When MgIrGa₄ (Pmma) is calculated with r2SCAN meta-GGA, the volume is 17.1 Å³ per atom. When Y₂IrGa₆ (C2/m) is calculated with r2SCAN meta-GGA, the nearest neighbours (Ir–Ga) is 2.55 Å and the nearest neighbours (Y–Ga) is 2.93 Å. We ran r2SCAN+U on Sr₃CrTa₂O₉ (P3̄m1) and found that its unscreened plasma energy of free electrons is 2.73 eV, its least unscreened plasma energy over polarisations is 2.59 eV, its lowest plasmon is 1.37 eV, its width of clear window above plasmon is 2.32 eV, its sunlight absorbed by an opaque piece is 73 % and its daylight through a 10 nm film is 96 %. When Ti12InGa3 (Pmmm) is calculated with r2SCAN meta-GGA, the shear modulus is 65.0 GPa, the Young's modulus is 164 GPa, the Poisson ratio is 0.26, the density is 5.57 g/cm³, the hydrostatic bulk modulus is 113 GPa and the universal anisotropy index is 0.03. We ran r2SCAN meta-GGA on Na4SeO5 (I4) and found that its electron density of states mass is 0.58 m_e, its effective density of conduction states at 300 K is 1.1e+19 per cm³, its distance to the next conduction band is 4.22 eV, its hole mass is 21 m_e, its hole density of states mass is 26 m_e and its effective density of valence states at 300 K is 3.3e+21 per cm³. We ran r2SCAN meta-GGA on Sr₄GaON₃ (Pbca) and found that its electrons per atom (filled shells, Ga 4s) is 0.9, its band centre from the valence band top (filled shells, Ga 4s) is -7.36 eV, its electrons per atom (filled shells, Ga 4p) is 1.3, its band centre from the valence band top (filled shells, Ga 4p) is -2.60 eV, its electrons per atom (filled shells, O 2p) is 5.4 and its band centre from the valence band top (filled shells, O 2p) is -2.64 eV. When Ti₂FeIr₂AuAl₂ (P4̄m2) is calculated with r2SCAN meta-GGA, the field gradient Vzz (Ti) is -0.25 ×10²¹ V/m², the field gradient's asymmetry (Ti) is 0.99, the quadrupole coupling size (Ti) is 1.46 MHz, the highest NQR line (Ti) is 0.281 MHz, the field gradient Vzz (Fe) is 0.75 ×10²¹ V/m² and the field gradient's asymmetry (Fe) is 0.00. When CoNi₃Ge₄ (Pm) is calculated with r2SCAN meta-GGA, the states at the Fermi level is 0.31 per eV per atom. When W₄Ir₅Ga (P4/mmm) is calculated with r2SCAN meta-GGA, the formation energy is -0.33 eV per atom. When CaSiO₃ (P2₁/c) is calculated with r2SCAN meta-GGA, the electron effective mass is 0.48 electron masses. When BaYNb₆Cl₁₈ (R3) is calculated with r2SCAN meta-GGA, the magnetisation is 0.018 T. When HfNiIrIn (F4̄3m) is calculated with r2SCAN meta-GGA, the states at the Fermi level per eV per atom of its element (Hf 5d) is 0.24, the states at the Fermi level per eV per atom of its element (Ni 3d) is 0.45, the states at the Fermi level per eV per atom of its element (Ir 5d) is 0.31, the states at the Fermi level per eV per atom of its element (In 5s) is 0.018 and the states at the Fermi level per eV per atom of its element (In 5p) is 0.13. We ran r2SCAN meta-GGA on Mg₄Ni₃In₈ (P4̄m2) and found that its density is 6.42 g/cm³. We ran r2SCAN meta-GGA on half-Heusler MnIrSb and found that its states at the Fermi level is 0.52 per eV per atom. We ran r2SCAN+rVV10 on Y₈P₃Te₃Se (R3̄m) and found that its resistivity times mean free path along worst axis is 72.7 ×10⁻¹⁶ Ω m². We ran r2SCAN+U on orthorhombic LiCuVO₄ and found that its formation energy is -1.97 eV per atom.